When Ba2BiTaO6 in R-3 is calculated with HSEsol, the enthalpy of formation is -2.7 eV atom⁻¹. We ran r²SCAN+D4 on monoclinic tantalum selenide Ta37Se30 in #6 and found that its crystal density is 10.96 g/cm³, its formation energy ΔEcp relative to the most competing phases is 33 meV atom⁻¹ and its density of states at the Fermi energy is 0.42 per eV per atom. We ran a fit to the RPA's screening (on r²SCAN's bands) on tetragonal WBaO4 and found that its screening parameter μ is 1.36 Å⁻¹. We ran r2SCAN on rhombohedral Nb2KCS2 in #166 and found that its crystal density is 5.05 g/cm³, its formation energy ΔEcp relative to the most competing phases is 144 meV atom⁻¹, its cohesive energy Ec is 5.57 eV atom⁻¹ and its density of states at the Fermi energy is 0.39 per eV per atom.